First-principles data

r2SCAN on r2SCAN+rVV10 geometries predicts that intact adsorbed Sn(NMe2)4 on Mo(110) surface with a 1/2 ML (2×1) oxygen overlayer in threefold sites (adsorbed at an areal density of 0.89/nm²) has a work function after adsorption of 3.96 eV.

HSE06 + Boltzmann transport with a constant mean free path predicts that the Lu-Ir compound Lu5Ir3 (P63/mcm, no. 193) (geometry optimized at the r²SCAN level) (remark: not checked against measurements) has a Δρ⊥/ρ0 (orbital, averaged over three axes, Bλ = 100 T·nm) of 3.6 %, a Δρ⊥/ρ0 (orbital, averaged over three axes, Bλ = 1000 T·nm) of 74 %, an orbital magnetoresistance with field parallel to current (average of three axes, B times mean free path = 100 T nm) of 2.0 % and an orbital magnetoresistance with field parallel to current (average of three axes, B times mean free path = 1000 T nm) of 26 %.

PBEsol predicts that the indium phosphide InP (F-43m, no. 216) (under (111)[-1-12] shear, all other stress components relaxed) has a τ_true(γ = 1.4%) of 0.36 GPa, a τ_true(γ = 3.5%) of 0.93 GPa, a τ_true(γ = 7%) of 1.95 GPa, a τ_true(γ = 10.5%) of 3.04 GPa, a τ_true(γ = 14%) of 4.16 GPa and a τ_true(γ = 17.5%) of 5.28 GPa.

r2SCAN predicts that orthorhombic Pca2_1 ZrO2 with Gd and Si on 6.25% and 3.12% of the cation sites and compensating V_O on 1.56% of the O sites (zero pressure, one Zr29Gd2SiO63 SQS) (remark: not checked against measurements) has an isotropic aggregate bulk modulus, (KV + KR)/2 of 191 GPa and an arithmetic mean of the Voigt and Reuss shear moduli of 85 GPa.

ωB97M-V//ωB97X-D3(BJ) gives the gas-phase dissociation SeH(SMe)⁺ → Se(SMe)⁺ + H (remark: not checked against measurements) an E_diss at 0 K of 2.95 eV.

r2SCAN predicts that an ordered alloy with B on 1 of 8 Al sites in AlN (P63mc) (wurtzite structure, neutral Al7BN8 cell of symmetry P3m1, in shear on (10-10) along [-12-10], other stresses relaxed) (remark: past the peak, where the crystal may have given way) has a strain along the plane normal under 13% shear of 1.8 %.

RPBE predicts that manganese at the coincidence interface of rhodium (111) with silicon-terminated 3C-SiC(111) (Γ = 1/0.75 atoms/nm², 4:3 interface supercell, twisted by 30°, SiC lattice strained 0.7% and 0.7%) (remark: not checked against measurements; an idealized interface, with no sites tried inside the SiC) has a segregation energy at the preferred site with respect to the substitutional position in bulk Rh (negative = exothermic) of -0.08 eV.

transition-state theory on optB88-vdW//r2SCAN+rVV10 predicts that the reaction O-H* + Mo(MeCp)(CO)2(NO) → O-Mo(CO)2(NO)* + MeCpH (Mo(MeCp)(CO)2(NO) = dicarbonyl(methylcyclopentadienyl)(nitrosyl)molybdenum) on beta-Si3N4 (0001) with 6.0 OH and 6.0 NH groups per nm² (1.50 nm² slab cell, gas phase at 10 Pa) (remark: r2SCAN+rVV10 missed its lab check on sticking probabilities; a higher saddle may lie on the way; an unconfirmed saddle; the slab has a lower form) has a kB T² d ln k/dT for the reaction from the adsorbed state at 250 °C of 1.39 eV, a log10(k/s⁻¹) from the adsorbed state at 250 °C of -1.3 and a decadic logarithm of the reaction probability per incident molecule at 250 °C of -11.5.

optB88-vdW//rev-vdW-DF2 predicts that cyclo[CH(SiH)CHCHCHCH] adsorbed on Ni/Si-terminated NiSi(111) (remark: the same calculation in rev-vdW-DF2 missed its lab check) has a formation energy referenced to gas-phase SiH4, CH4 and H2 of 4.37 eV.

r2SCAN+rVV10 gives Mo on an outer site of N in free-standing monolayer MoSi2N4 (remark: such values missed their lab check) a (0/-) level relative to the valence band maximum of 1.93 eV, a (0/-) level's depth below the conduction band minimum of -0.02 eV and an absolute (0/-1) transition level (vacuum level = 0) of -3.54 eV.

optB88-vdW//r2SCAN+rVV10 gives the reaction O-H* + RuO4 → O-RuO3(OH)* on a-TiO2 with a surface OH coverage of 4.1 per nm² (supercell area of 1.46 nm²) (remark: r2SCAN+rVV10 missed its lab check on barriers; one patch of a glass that a learned potential made) an activation energy from the adsorbed state of 1.20 eV and an apparent barrier (transition state vs. separated reactants) of 0.60 eV.

HSE06 at r2SCAN's lattice predicts that O on Si's site in diamond cubic Si (Fd-3m) (charge -1, C2v symmetry, local vibrational mode: the 2nd highest of 2, mostly of atoms other than the defect's O) has an ω_harm (64-site cell, 1 k-point) of 559 cm-1.